Compound  Symmetry  Case  Functional  Result
BrClHg  Pmmn  (0 0 1) face  HSE06, with the vacuum from r2SCAN+rVV10  ionization potential from the HSE06 hybrid functional 7.66 eV; E_vac − E_CBM (HSE06, most stable face) 5.12 eV
ThOSe  P4/nmm  (001) surface  HSE06, with the vacuum from r2SCAN+rVV10  ionization potential from the HSE06 hybrid functional 6.44 eV; electron affinity (EA) from the HSE06 hybrid functional 4.87 eV
FIOSn₂  Cmme  (0 2 1) face  HSE06, with the vacuum from r2SCAN+rVV10  ionization potential from the HSE06 hybrid functional 5.89 eV; electron affinity (EA) from the HSE06 hybrid functional 3.77 eV
ZnInIO6  P42nm  (110) surface  HSE06, with the vacuum from r2SCAN+rVV10  ionization potential from the HSE06 hybrid functional 9.44 eV; E_vac − E_CBM (HSE06, most stable face) 6.75 eV